DFT results

With r²SCAN, we obtain for the (110) facet of Cu₆AgAu₆ (I4/mmm) a work function φ of 4.8 eV.

With r2SCAN+D4, we obtain for ZrSi2-type hafnium disilicide a shear modulus of 105 GPa and a Young modulus of 251 GPa.